First-principles data

According to r²SCAN, an In atom (bonded to 5 O; 3.29 Å from the defect) at an O vacancy with one H 2.4 Å away (charge -1; as H on metal; the missing O was bonded to 1 In and 3 Zn; the metals nearest to the vacant site are In at 1.7 Å, Zn at 1.8 Å, Zn at 2.0 Å, Zn at 2.3 Å and In at 3.3 Å) in amorphous indium-zinc oxide (1:3 In:Zn) (remark: such values missed their lab check, which had only other elements; a learned potential made the glass; it may ionize in a larger cell; metals trap two of the electrons, and in HSE06 such forms are almost never as stable as charge +1) has a ¹¹⁵In NMR quadrupolar coupling parameter C_Q of 319 MHz and a η (EFG) of 0.62. According to r²SCAN on HSE06 geometries, a Ge–Cl defect pair (Ge_{Al}–Cl_{O}) in α-Al2O3 (space group No. 167) (charge +1, spin 1/2, about C1 symmetry, nucleus: O with 1 Ge at 1.83 Å and 3 Al at 1.85 to 2.02 Å, 1.83 Å from the atom with the most spin) (remark: this charge is never the stable one; in a test radical the isotropic part was over 25% off the all-electron value) has an isotropic hyperfine parameter a for ¹⁷O of -109 MHz and a ¹⁷O dipolar hyperfine coupling T (A∥ = a_iso + 2T) of -18.9 MHz. At the r²SCAN level, a free-standing 1.15 nm diameter [100] nanowire of Al3Zr (space group I4/mmm) (D023 structure, 24 atoms per repeat, as Al18Zr6, 300 K, current along the wire, by projection on atomic spheres) (remark: magnetic here, unlike the bulk, perhaps spuriously; functionals differ widely on its moments; another spin state competes) shows a ballistic conductance fraction at undercoordinated sites of 76.0 %. At the TASK on r²SCAN geometries level, P-substituted ZnTe (F-43m, 3.12% P occupancy on the Te site, 5.6×10²⁰ cm⁻³) (periodically arranged neutral impurities, cell dimensions from r2SCAN+rVV10 for the undoped crystal, no spin-orbit interaction) (remark: not checked against measurements) shows a Fermi level position below the valence band maximum of 0.159 eV and an E_CBM − EF of 2.754 eV. At the r²SCAN level, V_O containing one H in amorphous In_3W_1Zn_2O_x (+1 charge state, H–Zn and H–In bond lengths 1.72 and 2.16 Å, shortest H···O distance 2.74 Å) (remark: a learned potential made the glass; this method's wavenumbers just missed their lab check) shows a harmonic ν_max of H of 1167 cm-1 and a Bader atomic charge of H of -0.45 e. At the rev-vdW-DF2 level, the H adatom on Mo(110) at an initial EtCp coverage of 2.3 nm⁻² (periodic surface cell of 1.75 square nanometres) shows a net atoms-in-molecules (AIM) charge of the adsorbate of -0.46 e, a work function change upon adsorption, ΔΦ of 0.02 eV and an ω_max of the adsorbate (harmonic) of 1264 cm-1. According to G0W0@ωB97X-D3(BJ)//ωB97X-D3(BJ), gaseous SiHBrI (name: bromoiodosilyl radical) (remark: not checked against measurements) has a binding energy of occupied level 13, counted from the highest, with levels of like energy grouped of 24.7 eV. At the r²SCAN level, Eu-doped polar orthorhombic ZrO2 (Pca2₁) with Eu on 12.5% of cation sites and charge-compensating vacancies on 3.12% of O sites (fully relaxed, single Zr28Eu4O62 SQS) (remark: not checked against measurements; a more distorted form of the stress-free polar phase is lower; 4f levels left out) shows a theoretical energy band gap (counting any defect levels) of 4.0 eV. According to r²SCAN, an ordered alloy with tin at a site fraction x = 1/8 on the indium sublattice of InP (space group No. 216) (F-43m In7SnP8 cell, zero net charge, [111] tensile loading, transverse and shear stresses relaxed) has an interatomic distance of the most elongated In-P neighbor pair at 12.5% strain in tension of 2.820 Å, an interatomic distance of the most elongated In-P neighbor pair at 15% strain in tension of 2.911 Å, an interatomic distance of the most elongated In-P neighbor pair at 17.5% strain in tension of 3.057 Å, an interatomic distance of the most elongated In-P neighbor pair at 18.8% strain in tension of 3.117 Å and an interatomic distance of the most elongated In-P neighbor pair at 20% strain in tension of 3.239 Å. According to r²SCAN on r²SCAN+rVV10 geometries, γ-InSe (R3m) with 3.12 % of the In atoms substituted by Zn, i.e. 5.3×10²⁰ Zn per cm³ (bulk layered crystal, periodic neutral dopants, site beside 3 Se and 1 In (lower half of its layer, along z), undoped r2SCAN+rVV10 lattice, site symmetry 3m, no SOC) (remark: not checked against measurements; another form is close in energy, and other methods may prefer it) has a ΔE_VBM (doped minus undoped, host cores aligned) of 0.096 eV, a Bloch spectral weight of the VB edge of 94 %, a Zn-projected weight of the valence-band edge of 2.0 %, a CBM energy of the doped crystal relative to the pristine CBM, after alignment at the host cores of 0.051 eV, an unfolded spectral weight of the conduction band minimum of 99 % and a fraction of the conduction band edge state on zinc of 0.7 %. According to RPBE on r²SCAN geometries, a neutral Rh vacancy defect (Vac_{Rh}) in AlRh (space group No. 221) (rich limits from the elemental reference phases or the onset of spontaneous vacancy formation, neglecting secondary compound phases) (remark: not checked against measurements) has a Rh-rich formation energy of 1.59 eV and an Al-rich formation energy of 0.00 eV. At the r²SCAN level, an O atom (bonded to 2 In and 1 Ga; 3.06 Å from the defect) at an O vacancy holding one H (charge +1; as H on metal; the missing O was bonded to 2 In and 1 Ga; nearest metals Ga at 1.7 Å, In at 2.2 Å, In at 2.3 Å, Ga at 3.0 Å and Zn at 3.1 Å) in a-InGaZnO4 at a low density of 4.75 g/cm³ (remark: such values missed their lab check; a learned potential made the glass) shows a ¹⁷O QCC (C_Q) of 5.39 MHz and a η (EFG) of 0.47. At the optB88-vdW//rev-vdW-DF2 level, the reaction Al(dmap)I* → Al(dmap)* + I* on Al/Cu-terminated η2-CuAl(001) (axes b < c < a) (dmap: 1-dimethylamino-2-propoxide) (remark: this method puts whole depositions too far uphill) shows a ΔE of reaction with adsorbates at infinite separation of 0.07 eV. According to B3LYP-D4/C-PCM with no outer waters, [Ba(C6H5O2)(H2O)8]+ in water (capped square antiprismatic, singlet, ligand bound by 1 phenolic O, protonated at phenolic O; ligand, in any protonation state: catecholate) has a highest harmonic vibrational frequency of 3849 cm-1. At the RPBE ΔSCF on r²SCAN+rVV10 geometries level, a C atom (in a molecule with no bond to the surface; bonded to 3 C and Pt) of intact adsorbed Pt(MeCp)Me3 on pristine NiAl (110) facet (areal coverage of 1.08 per square nanometer) (remark: its lab check passed, but had no case like this; a charge-transfer final state, so the main line may lie higher) shows a binding energy of the C 1s photoemission line (zero at the Fermi level, calibrated using one measured line) of 285.02 eV. According to r²SCAN + one-dimensional multiphonon theory with HSE06 coupling, a vacancy–Li defect pair (Vac_{O}–Li_{Ga}) in monoclinic Ga2O3 (mean bond lengths 1.84 Å to the 4 O neighbours of the Ga site and 1.91 Å to the 3 Ga neighbours of the O site, net magnetization 2 μB at charge +2 and 1 μB at charge +1) (remark: one charge would lose its carrier to a band; the host also self-traps holes; from an extrapolated curve; the repulsion is overstated; such values missed their lab check badly, and real capture can be far faster) has a σp (direct multiphonon, 300 K, q = +1) of 6.5e-24 cm².